DFT results

Formula	Symmetry	Theory	Result
CsLiTiF6	Pbcn	r²SCAN	field gradient Vzz (Li) -0.049 ×10²¹ V/m²; field gradient's asymmetry (Li) 0.91; quadrupole coupling size (Li) 0.048 MHz; highest NQR line (Li) 0.027 MHz; field gradient Vzz (Ti) 1.16 ×10²¹ V/m²; field gradient's asymmetry (Ti) 0.78
Sn4Ga2Mn6Hf	P6/mmm, no. 191	r²SCAN	field gradient Vzz (Hf) -8.27 ×10²¹ V/m²; field gradient's asymmetry (Hf) 0.00; quadrupole coupling size (Hf) 674 MHz; highest NQR line (Hf) 144 MHz; field gradient Vzz (Mn) -3.51 ×10²¹ V/m²; field gradient's asymmetry (Mn) 0.01
Tl3LaSb2Se6	C2/m	r²SCAN+rVV10	field gradient Vzz (La) 5.01 ×10²¹ V/m²; field gradient's asymmetry (La) 0.40; quadrupole coupling size (La) 24.9 MHz; highest NQR line (La) 5.26 MHz; field gradient Vzz (Sb) -2.07 ×10²¹ V/m²; field gradient's asymmetry (Sb) 0.34
GaAgLa	Pmma, no. 51	r²SCAN	field gradient Vzz (La) -3.04 ×10²¹ V/m²; field gradient's asymmetry (La) 0.16; quadrupole coupling size (La) 15.2 MHz; highest NQR line (La) 3.24 MHz; field gradient Vzz (Ag) 14.1 ×10²¹ V/m²; field gradient's asymmetry (Ag) 0.91
GaRh2Mg	P4/mmm, no. 123	r²SCAN	field gradient Vzz (Mg) 0.44 ×10²¹ V/m²; field gradient's asymmetry (Mg) 0.00; quadrupole coupling size (Mg) 2.13 MHz; highest NQR line (Mg) 0.639 MHz; field gradient Vzz (Rh) -0.64 ×10²¹ V/m²; field gradient's asymmetry (Rh) 0.00
BaHgO2	P6322	r²SCAN	field gradient Vzz (O) 12.7 ×10²¹ V/m²; field gradient's asymmetry (O) 0.07; quadrupole coupling size (O) 7.88 MHz; highest NQR line (O) 2.36 MHz
ZnIr4La2Sb3	P-4m2, no. 115	r²SCAN	field gradient Vzz (La) 4.96 ×10²¹ V/m²; field gradient's asymmetry (La) 0.00; quadrupole coupling size (La) 24.7 MHz; highest NQR line (La) 5.29 MHz; field gradient Vzz (Zn) -0.30 ×10²¹ V/m²; field gradient's asymmetry (Zn) 0.00
Ca2Pd3Au9	C222	r²SCAN	field gradient Vzz (Ca) 1.16 ×10²¹ V/m²; field gradient's asymmetry (Ca) 0.02; quadrupole coupling size (Ca) 1.14 MHz; highest NQR line (Ca) 0.245 MHz
AlCaNaSi2O7	P21, no. 4	r²SCAN	field gradient Vzz (Na) -0.75 ×10²¹ V/m²; field gradient's asymmetry (Na) 0.67; quadrupole coupling size (Na) 1.89 MHz; highest NQR line (Na) 1.01 MHz; field gradient Vzz (Ca) -2.56 ×10²¹ V/m²; field gradient's asymmetry (Ca) 0.05
MgCa2Cl6	C2/m, no. 12	r²SCAN+rVV10	field gradient Vzz (Ca) 1.41 ×10²¹ V/m²; field gradient's asymmetry (Ca) 0.48; quadrupole coupling size (Ca) 1.39 MHz; highest NQR line (Ca) 0.291 MHz; field gradient Vzz (Mg) 0.72 ×10²¹ V/m²; field gradient's asymmetry (Mg) 0.88
ScZrPd6	P4/mmm	r²SCAN	field gradient Vzz (Sc) 0.21 ×10²¹ V/m²; field gradient's asymmetry (Sc) 0.00; quadrupole coupling size (Sc) 1.11 MHz; highest NQR line (Sc) 0.237 MHz
Ga3IrNi2Ti3	P-62m, no. 189	r²SCAN	field gradient Vzz (Ti) 0.99 ×10²¹ V/m²; field gradient's asymmetry (Ti) 0.50; quadrupole coupling size (Ti) 5.91 MHz; highest NQR line (Ti) 1.23 MHz; field gradient Vzz (Ni) 3.68 ×10²¹ V/m²; field gradient's asymmetry (Ni) 0.00
RbTl2I3	I4/mmm	r²SCAN+rVV10	field gradient Vzz (Rb) 1.02 ×10²¹ V/m²; field gradient's asymmetry (Rb) 0.00; quadrupole coupling size (Rb) 3.28 MHz; highest NQR line (Rb) 1.64 MHz; field gradient Vzz (Tl) -1.51 ×10²¹ V/m²; field gradient's asymmetry (Tl) 0.00
PdZr5	Cmmm, no. 65	r²SCAN	field gradient Vzz (Pd) -5.44 ×10²¹ V/m²; field gradient's asymmetry (Pd) 0.92; quadrupole coupling size (Pd) 86.8 MHz; highest NQR line (Pd) 23.3 MHz
Y2CeLaN4	P2/m, no. 10	r²SCAN	field gradient Vzz (La) -4.16 ×10²¹ V/m²; field gradient's asymmetry (La) 0.71; quadrupole coupling size (La) 20.7 MHz; highest NQR line (La) 4.20 MHz
KReOBr4	C2/m	r²SCAN+rVV10	field gradient Vzz (K) 0.84 ×10²¹ V/m²; field gradient's asymmetry (K) 0.79; quadrupole coupling size (K) 1.22 MHz; highest NQR line (K) 0.672 MHz; field gradient Vzz (Re) -37.2 ×10²¹ V/m²; field gradient's asymmetry (Re) 0.10